First-principles data

Crystal, Symmetry, Functional, Result
CsLiUF8, I-4, r²SCAN shifted to the HSE06 gap + SOC, "ordinary refractive index at 589 nm 1.60; n (E ∥ c, λ = 589 nm) 1.65"
Rb2SiSeS2, C2/m, r²SCAN+rVV10 shifted to the HSE06 gap, "refractive index n along [010] at λ = 589 nm 1.91; index of refraction for 589 nm light polarized perpendicular to the bc-plane 2.01; n (E ∥ c, λ = 589 nm) 2.06"
RbIn2NpI6, R3, r²SCAN+rVV10 shifted to the HSE06 gap, "ordinary refractive index at 589 nm 2.13; n (E ∥ c, λ = 589 nm) 2.12"
CsLaCdS3, Cmcm, r²SCAN+rVV10 shifted to the HSE06 gap, "refractive index at 589 nm for light polarized along a 2.29; refractive index n along [010] at λ = 589 nm 2.18; n (E ∥ c, λ = 589 nm) 2.29"
PrNdO2Br2, P4mm, r²SCAN+rVV10 shifted to the HSE06 gap, "ordinary refractive index at 589 nm 2.14; n (E ∥ c, λ = 589 nm) 2.09"
Mn2PtSe6, C2/m, r²SCAN+rVV10 shifted to the HSE06 gap, refractive index at 48° from [001] at a wavelength of 589 nm 3.87; principal refractive index at 589 nm (34° from a) 3.14; refractive index n along [010] at λ = 589 nm 3.82
Ag5(AsO4)F2, Amm2, r²SCAN shifted to the HSE06 gap, "refractive index at 589 nm for light polarized along a 2.20; refractive index n along [010] at λ = 589 nm 2.19; n (E ∥ c, λ = 589 nm) 2.22"
Li2SeO3, P-1, r²SCAN+rVV10 shifted to the HSE06 gap, refractive index at 32° from [001] at a wavelength of 589 nm 1.64; index of refraction at 589 nm along a principal axis tilted 24° from b 1.80; principal refractive index at 589 nm (24° from a) 1.81
NaZnGaBr4, P21/m, r²SCAN+rVV10 shifted to the HSE06 gap, refractive index n along [010] at λ = 589 nm 2.00; principal refractive index at 589 nm (8° from a) 2.07; refractive index at 589 nm for light polarized nearly perpendicular to the ab plane 2.12
ReCO4N3H6, P-1, r²SCAN+rVV10 shifted to the HSE06 gap, index of refraction at 589 nm along a principal axis tilted 50° from b 1.75; principal refractive index at 589 nm (40° from a) 1.87; refractive index at 3° from [001] at a wavelength of 589 nm 1.87
K2PbS2, P21/c, r²SCAN+rVV10 shifted to the HSE06 gap, refractive index n along [010] at λ = 589 nm 2.38; refractive index at 27° from [001] at a wavelength of 589 nm 2.38; principal refractive index at 589 nm (41° from a) 2.51
Rb2UO2Cl4·2H2O, P-1, r²SCAN shifted to the HSE06 gap + SOC, refractive index at 589 nm for light polarized along a 1.64; index of refraction at 589 nm along a principal axis tilted 50° from b 1.65; refractive index at 37° from [001] at a wavelength of 589 nm 1.67
CsAsO3, P21/c, r²SCAN shifted to the HSE06 gap, refractive index n along [010] at λ = 589 nm 1.64; principal refractive index at 589 nm (53° from a) 1.66; refractive index at 30° from [001] at a wavelength of 589 nm 1.67
Eu2TeBr2, R-3m, r²SCAN+rVV10 shifted to the HSE06 gap, "ordinary refractive index at 589 nm 2.44; n (E ∥ c, λ = 589 nm) 2.21"
CsKNpS3, C2/c, r²SCAN+rVV10 shifted to the HSE06 gap, refractive index at 589 nm nearly normal to the bc plane 1.97; refractive index n along [010] at λ = 589 nm 2.19; refractive index at 7° from [001] at a wavelength of 589 nm 2.56
Rb2As2P, Fmmm, r²SCAN+rVV10 shifted to the HSE06 gap, "refractive index at 589 nm for light polarized along a 2.59; refractive index n along [010] at λ = 589 nm 2.02; n (E ∥ c, λ = 589 nm) 2.61"
Na3Sr3GaP4, P63mc, r²SCAN+rVV10 shifted to the HSE06 gap, "ordinary refractive index at 589 nm 2.93; n (E ∥ c, λ = 589 nm) 2.96"
KCdCrF6, P-31c, r²SCAN+U shifted to the HSE06 gap, "ordinary refractive index at 589 nm 1.47; n (E ∥ c, λ = 589 nm) 1.44"
AcCrAsO6, C2, r²SCAN+U shifted to the HSE06 gap, refractive index at 32° from [001] at a wavelength of 589 nm 1.99; refractive index n along [010] at λ = 589 nm 2.09; principal refractive index at 589 nm (34° from a) 2.15
Ba2PaO3N, Immm, r²SCAN shifted to the HSE06 gap, "refractive index at 589 nm for light polarized along a 2.28; refractive index n along [010] at λ = 589 nm 2.09; n (E ∥ c, λ = 589 nm) 2.14"
KI2, I4/mmm, r²SCAN+rVV10 shifted to the HSE06 gap, "ordinary refractive index at 589 nm 1.84; n (E ∥ c, λ = 589 nm) 7.73"
BaSr3Np2N6, C2/m, r²SCAN shifted to the HSE06 gap, refractive index at 9° from [001] at a wavelength of 589 nm 2.71; refractive index n along [010] at λ = 589 nm 2.77; refractive index at 589 nm nearly normal to the bc plane 3.13
K2CaCdP2, Ibam, r²SCAN+rVV10 shifted to the HSE06 gap, "refractive index at 589 nm for light polarized along a 2.98; refractive index n along [010] at λ = 589 nm 2.83; n (E ∥ c, λ = 589 nm) 3.18"
BiGaTe, Cm, r²SCAN+rVV10 shifted to the HSE06 gap, refractive index at 26° from [001] at a wavelength of 589 nm 3.62; refractive index n along [010] at λ = 589 nm 4.58; principal refractive index at 589 nm (50° from a) 4.98